Computed values

When hexagonal LiV2Te3 (space group P6322) is calculated with r²SCAN+rVV10, the volume per atom is 22.5 Å^3/atom.
We ran r²SCAN on orthorhombic La15TcO16Se4S8 (space group Pmm2) and found that its largest local moment is 2.18 Bohr magnetons, its saturation magnetic polarisation Js is 0.00 T and its energy advantage of parallel spin alignment over the best alternative arrangement is -1 meV per magnetic atom.
We ran r²SCAN+U on triclinic Li4WO5 (space group P-1) and found that its enthalpy of formation is -2.37 eV atom⁻¹.
When orthorhombic Rb2CuAs (100) (space group Cmcm) is calculated with r²SCAN+rVV10, the ionization energy is 1.44 eV.
We ran r²SCAN+rVV10, with faces that a learned potential relaxed and DFT didn't on monoclinic Cs12Br13 (space group C2/m) and found that its 5 nm particle formation energy from slabs optimized with a machine learning potential rather than DFT is -1.907 eV atom⁻¹.
We ran r²SCAN on monoclinic SrY4Si3O13 (space group P21/m) and found that its volumetric mass density is 4.56 g/cm³, its formation energy with respect to competing phases is 7 meV/atom and its energy of cohesion is 6.86 eV atom⁻¹.
We ran r²SCAN on tetragonal Ca4ScSn3 (100) (space group I4/mcm) and found that its vacuum work function is 3.22 eV.
We ran r²SCAN+rVV10 on orthorhombic Ag2HgSiO4 (space group Fmm2) and found that its enthalpy of formation is -1.25 eV atom⁻¹.
We ran HSE on Na2CuVO4 (space group Pmn21) and found that its calculated band gap Eg is 3.06 eV.
We ran r²SCAN on trigonal Ga2V4O9 (01-12) (space group P-3c1) and found that its ΔE_ads of undissociated H2 at the r²SCAN level is -0.32 eV.
When orthorhombic Li7BiGa4O12 (space group Pmn21) is calculated with r²SCAN+rVV10, the G is 42 GPa and the modulus of elasticity is 108 GPa.
We ran G0W0 with the Bethe-Salpeter equation (from r²SCAN) on triclinic Al2Ge5O13 (space group P-1) and found that its calculated Eg^opt (G0W0+BSE) is 5.42 eV, its lowest direct excitonic transition energy from G₀W₀ and the Bethe–Salpeter equation is 5.42 eV and its calculated excitonic binding energy entering the optical bandgap is 0.30 eV.
When hexagonal CaIn2As2 (space group P63/mmc) is calculated with r²SCAN, the volumetric mass density is 5.19 g/cm³, the formation energy with respect to competing phases is -54 meV/atom and the energy of cohesion is 3.31 eV atom⁻¹.
When monoclinic AlIrCl6 (space group P2/c) is calculated with r²SCAN+rVV10, the net magnetic moment μ is 0.00 μB/atom.
When tetragonal ZnTeO4 (space group I41md) is calculated with r²SCAN+rVV10, the net magnetic moment μ is 0.00 μB/atom.
We ran r²SCAN on orthorhombic YInS3 (space group Pnma) and found that its enthalpy of formation is -1.54 eV atom⁻¹.